Simulation summary

According to PBEsol+DMFT, dinickel trisulfide in R$\bar{3}$m (at 4.5 GPa) has a largest paramagnetic-state d-shell local moment at long times of 0.049 μ_B, a largest instantaneous d-electron local moment of 1.105 μ_B and a quasiparticle mass enhancement of 1.177.